Simulation summary

In2MnNiO6 in P2_1/c, no. 14 / r²SCAN+rVV10 / modulus of rigidity 88 GPa / elastic modulus 232 GPa